Simulation summary

When BeCN₂ [Pnma] is calculated with r²SCAN, the magnetic moment is 0.00 μ_B/atom.
We ran r²SCAN on CaIrSb [P6̄2m] and found that its magnetic moment is 0.00 μ_B/atom.
We ran r2SCAN+rVV10 on BiBr₆Cs₂K [P3̄m1] and found that its magnetic moment is 0.00 μ_B/atom.
We ran PBE on orthorhombic Cu₃S₄Sn and found that its magnetic moment is 0.00 μ_B/atom.
When GeO₄Si [I4₁md] is calculated with r²SCAN, the magnetic moment is 0.00 μ_B/atom.
We ran r2SCAN+U on β-LiO₅PV and found that its magnetic moment is 0.00 μ_B/atom.
We ran r2SCAN+U on AcBi₂NiNpO₉ [P2₁] and found that its magnetic moment is 0.00 μ_B/atom.
When Ba₂Bi₄Cd₂Li [Cmce] is calculated with r2SCAN+rVV10, the magnetic moment is 0.00 μ_B/atom.
When MgCo2O3 [C2/m] is calculated with r2SCAN+U, the magnetic moment is 0.50 μ_B/atom.
When Ga₃Sc₅ [P6₃/mcm] is calculated with PBE, the magnetic moment is 0.00 μ_B/atom.
We ran r²SCAN on OTi₂ [Pnnm] and found that its magnetic moment is 0.00 μ_B/atom.
When AlHfV [Cmcm] is calculated with PBE, the magnetic moment is 0.00 μ_B/atom.
When Cl₅GaK₂ [C2/c] is calculated with r2SCAN+rVV10, the magnetic moment is 0.00 μ_B/atom.
When Eu₃La₄Rh₄Te₅ [R3̄m] is calculated with PBE, the magnetic moment is 1.31 μ_B/atom.
We ran r²SCAN on TlInMo2O8 [P-3m1] and found that its magnetic moment is 0.00 μ_B/atom.
We ran PBE on BDyO₃ [P2₁2₁2₁] (remark: 4f moments left out) and found that its magnetic moment is 0.00 μ_B/atom.
We ran r²SCAN on BiPd [Cmcm] and found that its magnetic moment is 0.00 μ_B/atom.
We ran r2SCAN+rVV10 on F₄Li₂Mg [R3̄m] and found that its magnetic moment is 0.00 μ_B/atom.
When BaFe₂O₅Y [Pmma] is calculated with r²SCAN, the magnetic moment is 0.00 μ_B/atom.
When KMo₆NaSe₆ [P6̄] is calculated with r²SCAN, the magnetic moment is 0.00 μ_B/atom.
We ran PBE on B₆CaMo₂ [P6/mmm] and found that its magnetic moment is 0.00 μ_B/atom.
We ran r²SCAN on CdF₆Np [P2₁/m] (remark: the magnetic order is undecided) and found that its magnetic moment is 0.00 μ_B/atom.
When RaAu2SnTe4 [I222] is calculated with r2SCAN+rVV10, the magnetic moment is 0.00 μ_B/atom.
We ran r²SCAN on LiNaO [R3̄] and found that its magnetic moment is 0.00 μ_B/atom.